Calculated properties

rev-vdW-DF2 predicts that cleavage of chlorine from surface-bound SiCl2F2, with SiClF2 and Cl both staying adsorbed, on tetragonal WSi2(112) terminated by silicon (remark: the saddle is mainly another motion than the bond's breaking) has a Si–Cl distance in the transition state, breaking bond of 2.20 Å, a modulus of the imaginary harmonic frequency of the transition structure on a rigid slab of 48 1/cm, a net adsorbate charge at the transition state from Bader analysis of -0.48 e and a zero-point energy correction to the forward activation energy of -0.03 eV.
rev-vdW-DF2 predicts that the Cl-transfer step from adsorbed SiCl3CH3 to the Ir(111) surface, SiCl3CH3* → SiCl2CH3* + Cl* has a Si–Cl distance in the transition state, breaking bond of 2.14 Å, a modulus of the imaginary harmonic frequency of the transition structure on a rigid slab of 96 1/cm, a net adsorbate charge at the transition state from Bader analysis of 0.07 e and a zero-point energy correction to the forward activation energy of -0.01 eV.
rev-vdW-DF2 gives the Cl-transfer step from adsorbed SiHCl to the Co(0001) surface, SiHCl* → SiH* + Cl* a Si–Cl distance in the transition state, breaking bond of 2.44 Å, a modulus of the imaginary harmonic frequency of the transition structure on a rigid slab of 91 1/cm, a net adsorbate charge at the transition state from Bader analysis of -0.01 e and a zero-point energy correction to the forward activation energy of -0.01 eV.
rev-vdW-DF2 predicts that the elementary step *SiCl2N(C(CH3)(NCH(CH3)2))(CH(CH3)2) → *SiClN(C(CH3)(NCH(CH3)2))(CH(CH3)2) + *Cl on the Co/Si termination of CoSi2(110) (remark: the saddle has no imaginary mode on a rigid slab) has a Si–Cl distance in the transition state, breaking bond of 2.93 Å, a net adsorbate charge at the transition state from Bader analysis of -0.64 e and a zero-point energy correction to the forward activation energy of -0.07 eV.
rev-vdW-DF2 predicts that chlorine transfer from adsorbed SiCl2N(C(CH3)(NCH3))(CH3) to the Si-terminated (111) face of NiSi2 (forming SiClN(C(CH3)(NCH3))(CH3)* + Cl*) has a Si–Cl distance in the transition state, breaking bond of 2.50 Å, a modulus of the imaginary harmonic frequency of the transition structure on a rigid slab of 90 1/cm, a net adsorbate charge at the transition state from Bader analysis of -0.51 e and a zero-point energy correction to the forward activation energy of -0.01 eV.
rev-vdW-DF2 gives Cl loss from SiClOC(CH3)(CHC(CH3)(O))* to give SiOC(CH3)(CHC(CH3)(O))* + Cl* on RhSi(011) (MnP-type, Si-terminated, axis convention b < a < c) a Si–Cl distance in the transition state, breaking bond of 3.02 Å, a modulus of the imaginary harmonic frequency of the transition structure on a rigid slab of 42 1/cm, a net adsorbate charge at the transition state from Bader analysis of -1.22 e and a zero-point energy correction to the forward activation energy of -0.03 eV.
rev-vdW-DF2 gives the reaction SiCl2CH3* → SiClCH3* + Cl* on W(110) (remark: further bonds break past the saddle) a Si–Cl distance in the transition state, breaking bond of 2.62 Å, a modulus of the imaginary harmonic frequency of the transition structure on a rigid slab of 95 1/cm, a net adsorbate charge at the transition state from Bader analysis of -0.60 e and a zero-point energy correction to the forward activation energy of -0.02 eV.
rev-vdW-DF2 predicts that the reaction SiClN(CH3)2* → SiN(CH3)2* + Cl* on Si-terminated Mo5Si3(110) has a Si–Cl distance in the transition state, breaking bond of 2.89 Å, a modulus of the imaginary harmonic frequency of the transition structure on a rigid slab of 60 1/cm, a net adsorbate charge at the transition state from Bader analysis of -0.50 e and a zero-point energy correction to the forward activation energy of -0.01 eV.
rev-vdW-DF2 predicts that the surface reaction SiH3Cl_ads → SiH3_ads + Cl_ads on NiSi(111), Ni/Si termination (remark: a lower path, on which other bonds change too, may exist) has a Si–Cl distance in the transition state, breaking bond of 2.31 Å, a modulus of the imaginary harmonic frequency of the transition structure on a rigid slab of 268 1/cm, a net adsorbate charge at the transition state from Bader analysis of -0.18 e and a zero-point energy correction to the forward activation energy of -0.02 eV.
rev-vdW-DF2 predicts that cyclo[C(CH2CH3)(SiCl)CHCHCHCH](ads) → cyclo[C(CH2CH3)(Si)CHCHCHCH](ads) + Cl(ads) on the mixed Ru/Si-terminated (110) surface of CsCl-structured RuSi has a Si–Cl distance in the transition state, breaking bond of 2.87 Å, a modulus of the imaginary harmonic frequency of the transition structure on a rigid slab of 72 1/cm, a net adsorbate charge at the transition state from Bader analysis of -0.42 e and a zero-point energy correction to the forward activation energy of -0.03 eV.
rev-vdW-DF2 predicts that Cl atom transfer from adsorbed SiClF2 to the Si-terminated Mo3Si(110) surface, leaving SiF2* has a Si–Cl distance in the transition state, breaking bond of 3.23 Å, a modulus of the imaginary harmonic frequency of the transition structure on a rigid slab of 38 1/cm, a net adsorbate charge at the transition state from Bader analysis of -0.72 e and a zero-point energy correction to the forward activation energy of -0.02 eV.
rev-vdW-DF2 gives the elementary step *SiClF3 → *SiF3 + *Cl on the Si/Ti-terminated (131) facet of TiSi2 (C54 structure, a < b < c) a Si–Cl distance in the transition state, breaking bond of 2.10 Å, a modulus of the imaginary harmonic frequency of the transition structure on a rigid slab of 88 1/cm, a net adsorbate charge at the transition state from Bader analysis of -0.24 e and a zero-point energy correction to the forward activation energy of -0.03 eV.
rev-vdW-DF2 predicts that the reaction SiClCH3* → SiCH3* + Cl* on Mo(110) (remark: the saddle is mainly another motion than the bond's breaking) has a Si–Cl distance in the transition state, breaking bond of 2.24 Å, a modulus of the imaginary harmonic frequency of the transition structure on a rigid slab of 60 1/cm, a net adsorbate charge at the transition state from Bader analysis of -0.46 e and a zero-point energy correction to the forward activation energy of -0.02 eV.
rev-vdW-DF2 predicts that the reaction SiClF3* → SiF3* + Cl* on Si-terminated hexagonal MoSi2(10-11) has a Si–Cl distance in the transition state, breaking bond of 2.26 Å, a modulus of the imaginary harmonic frequency of the transition structure on a rigid slab of 88 1/cm, a net adsorbate charge at the transition state from Bader analysis of -0.32 e and a zero-point energy correction to the forward activation energy of -0.03 eV.
rev-vdW-DF2 predicts that the reaction SiCl3N(CH3)2* → SiCl2N(CH3)2* + Cl* on Si-terminated TaSi2(10-12) has a Si–Cl distance in the transition state, breaking bond of 2.15 Å, a modulus of the imaginary harmonic frequency of the transition structure on a rigid slab of 55 1/cm, a net adsorbate charge at the transition state from Bader analysis of -0.46 e and a zero-point energy correction to the forward activation energy of -0.01 eV.
rev-vdW-DF2 predicts that the reaction SiClN(CH3)2* → SiN(CH3)2* + Cl* on Si-terminated NbSi2(10-12) has a Si–Cl distance in the transition state, breaking bond of 2.52 Å, a modulus of the imaginary harmonic frequency of the transition structure on a rigid slab of 81 1/cm, a net adsorbate charge at the transition state from Bader analysis of -0.55 e and a zero-point energy correction to the forward activation energy of -0.04 eV.
rev-vdW-DF2 gives SiClOC(CH3)(CHC(CH3)(O))* → SiOC(CH3)(CHC(CH3)(O))* + Cl* on the Si-terminated IrSi(011) surface (b < a < c) a Si–Cl distance in the transition state, breaking bond of 2.95 Å, a modulus of the imaginary harmonic frequency of the transition structure on a rigid slab of 54 1/cm, a net adsorbate charge at the transition state from Bader analysis of -0.95 e and a zero-point energy correction to the forward activation energy of -0.02 eV.
rev-vdW-DF2 gives the reaction SiClN(CH3)2* → SiN(CH3)2* + Cl* on Si-terminated ZrSi2(021) (axes c < a < b) (remark: the barrier may be too low, as DFT didn't follow the whole path) a Si–Cl distance in the transition state, breaking bond of 2.77 Å, a modulus of the imaginary harmonic frequency of the transition structure on a rigid slab of 43 1/cm, a net adsorbate charge at the transition state from Bader analysis of -0.50 e and a zero-point energy correction to the forward activation energy of -0.04 eV.
rev-vdW-DF2 gives cyclo[CH(SiCl3)CHCHCHCH]* → cyclo[CH(SiCl2)CHCHCHCH]* + Cl* on Co/Si-terminated CoSi(100) (remark: DFT didn't follow the whole path) a Si–Cl distance in the transition state, breaking bond of 2.23 Å, a modulus of the imaginary harmonic frequency of the transition structure on a rigid slab of 92 1/cm, a net adsorbate charge at the transition state from Bader analysis of -0.56 e and a zero-point energy correction to the forward activation energy of -0.03 eV.
rev-vdW-DF2 gives SiCl2N(CH3)2* -> SiClN(CH3)2* + Cl* on PtSi(011) with Si termination, in the b < a < c setting a Si–Cl distance in the transition state, breaking bond of 3.02 Å, a modulus of the imaginary harmonic frequency of the transition structure on a rigid slab of 96 1/cm, a net adsorbate charge at the transition state from Bader analysis of -0.41 e and a zero-point energy correction to the forward activation energy of -0.04 eV.
rev-vdW-DF2 predicts that dissociation of adsorbed SiClF3 into adsorbed SiF3 and an adsorbed Cl atom on Ni-terminated δ-Ni2Si(100) (axes b < a < c) has a Si–Cl distance in the transition state, breaking bond of 2.15 Å, a modulus of the imaginary harmonic frequency of the transition structure on a rigid slab of 61 1/cm, a net adsorbate charge at the transition state from Bader analysis of -0.26 e and a zero-point energy correction to the forward activation energy of -0.03 eV.
rev-vdW-DF2 gives the reaction SiCl2* → SiCl* + Cl* on Cu(111) a Si–Cl distance in the transition state, breaking bond of 2.69 Å, a modulus of the imaginary harmonic frequency of the transition structure on a rigid slab of 108 1/cm, a net adsorbate charge at the transition state from Bader analysis of -0.17 e and a zero-point energy correction to the forward activation energy of -0.02 eV.
rev-vdW-DF2 gives the reaction SiCl2* → SiCl* + Cl* on Si/Ti-terminated Ti5Si3(0001) (remark: the program warned about an electronic state; the barrier may be too low, as DFT didn't follow the whole path; the saddle is mainly another motion than the bond's breaking) a Si–Cl distance in the transition state, breaking bond of 3.13 Å, a modulus of the imaginary harmonic frequency of the transition structure on a rigid slab of 19 1/cm, a net adsorbate charge at the transition state from Bader analysis of -1.14 e and a zero-point energy correction to the forward activation energy of -0.01 eV.
rev-vdW-DF2 predicts that the elementary step SiHCl3* → SiHCl2* + Cl* on the Si-terminated (210) surface of TiSi (cell with b < c < a) (remark: the barrier may be too low, as DFT didn't follow the whole path) has a Si–Cl distance in the transition state, breaking bond of 2.98 Å, a modulus of the imaginary harmonic frequency of the transition structure on a rigid slab of 41 1/cm, a net adsorbate charge at the transition state from Bader analysis of -1.07 e and a zero-point energy correction to the forward activation energy of 0.01 eV.